Calculated properties

- In6 N5 P1 (P3m1): LDA+SOC D(E) averaged from about 0.4 eV below to about 0.4 eV above EF 0.071 states/eV per atom